Simulation summary

HSE06 ΔSCF on r²SCAN+rVV10 geometries run on bare β-Si3N4(0001), C atom (bonded to 2 F and C, and to Si of the surface) of intact adsorbed hexafluorobutadiene, coverage 0.67 per nm² (remark: not checked against measurements; the surface is metastable, as it has a lower form; at best metastable, as a reacted form is lower) finished: C 1s XPS chemical shift referenced to the C atom bonded to C and 2 F in the free C₄F₆ molecule = -1.86 eV
HSE06 ΔSCF on r²SCAN+rVV10 geometries run on dehydrated a-SiO₂ (strained, exposed Si sites, 1.4 free OH nm⁻²), C atom (bonded to 3 H and C; one of 6 alike) of intact adsorbed SiH2(NHtBu)2, coverage 0.69 per nm² (remark: not checked against measurements; one small patch, and a learned potential made the glass; the surface is metastable, as it has a lower form) finished: core-level C 1s binding-energy shift (relative to C bonded to 3 H and C in gaseous SiH2(NHtBu)2) = 0.68 eV
HSE06 ΔSCF on r²SCAN+rVV10 geometries run on hydroxylated m-HfO₂(1̄11) with 2.3 terminal OH, 2.3 bridging OH and 2.3 H₂O per nm², C atom (bonded to H, N and C; one of 2 alike) of intact adsorbed pyridine, coverage 0.76 per nm² (remark: not checked against measurements) finished: core-level C 1s binding-energy shift relative to C bonded to H, N and C in gaseous pyridine = -0.23 eV
PBEsol ΔSCF on r²SCAN+rVV10 geometries run on pristine molybdenum (110) substrate, C atom (bonded to H, N and C, and to Mo of the surface; one of 2 alike) of intact adsorbed imidazole, coverage 0.89 per nm² (remark: not checked against measurements) finished: core-level C 1s binding-energy shift (relative to C bonded to H, C and N in gaseous imidazole, a mean over 2 such atoms, after adding the adsorbate-free surface's work function) = -1.59 eV
PBEsol ΔSCF on r²SCAN+rVV10 geometries run on bare Ru(0001), C atom (bonded to 3 C and Ru; one of 3 alike) of intact adsorbed (2,4-dimethylpentadienyl)(ethylcyclopentadienyl)ruthenium, coverage 0.99 per nm² (remark: not checked against measurements; partly dissociated, with a bond stretched by over 18%) finished: core-level C 1s binding-energy shift (relative to C bonded to 3 C and Ru in gaseous Ru(EtCp)(dmpd), a mean over 3 such atoms, after adding the adsorbate-free surface's work function) = -0.21 eV
PBEsol ΔSCF on r²SCAN+rVV10 geometries run on Si(100)-(2×1) with every dimer capped by one OH and one H, the OH groups aligned on one side of the row, C atom (in a molecule with no bond to the surface; bonded to H, O and C) of intact adsorbed benzaldehyde, coverage 0.85 per nm² (remark: not checked against measurements; the surface is metastable, as it has a lower form; at best metastable, as a reacted form is lower; less sure, as electrons probably drifted into a level that the hole pulls down; a charge-transfer final state, so the main line may lie higher) finished: core-level C 1s binding-energy shift (relative to C bonded to H, O and C in gaseous benzaldehyde) = -1.84 eV
HSE06 ΔSCF on r²SCAN geometries run on h-BN [P63/mmc], C on B's site next to O on N's site, at the measured lattice, charge 0, atom: C with 2 N at 1.40 Å, part of the defect (remark: such values missed their lab check) finished: C 1s binding energy minus that of carbon substituting for nitrogen in charge state -1 = 6.19 eV
HSE06 ΔSCF on r²SCAN+rVV10 geometries run on surface-hydroxylated (0001) α-Al₂O₃ (areal density of bridging OH = 15.3 nm⁻²), C atom (in a molecule with no bond to the surface; bonded to H and 2 C; one of 4 alike) of intact adsorbed benzotriazole, coverage 0.73 per nm² (remark: not checked against measurements) finished: core-level C 1s binding-energy shift (relative to C bonded to H and 2 C in gaseous benzotriazole, a mean over 4 such atoms) = -1.07 eV